| compound | space group | system | theory | remark | result |
|---|---|---|---|---|---|
| 4H-SiC | - | point defect Siᵢ, 4H phase, S = 1/2 center with net charge +1 e, local symmetry close to C1 | PBEsol on HSE06 geometries | this charge is never the stable one; probably depends on the cell's size; sensitive to the k-mesh | net spin on all the C atoms 0.29 electrons; net spin on all the Si atoms 0.71 electrons |
| cubic C | Fd3̄m, No. 227 | point defect W_C, S = 1 center with charge 0, pseudo-T_d symmetry | DD-PBE0 on HSE06 geometries | - | net spin on all the C atoms 0.68 electrons; net spin on all the W atoms 1.32 electrons |